Computed values

Crystal; Symmetry; Case; Method; Result
NbNi2; Cmcm, #63; -0.8% (001) biaxial strain; SevenNet-0 (machine-learned potential); "strain-induced change in total energy 1.616 meV atom⁻¹; average in-plane stress (tensile positive) -2.549 GPa"
Sn5Si3; Pm; -; MACE-MPA-0 (machine-learned potential); lowest ω_opt(Γ) (< 0 if imaginary) 43.68 cm⁻¹
Pd9InSb2; P-3m1, #164; applied [0001]–[1-100] shear of +6.75%; PBEsol; lowest ω_opt(Γ) (< 0 if imaginary) 25.76 cm⁻¹
Sc2InYN4; R3m, #160; -; optB88-vdW; calculated band-gap energy 0.79 eV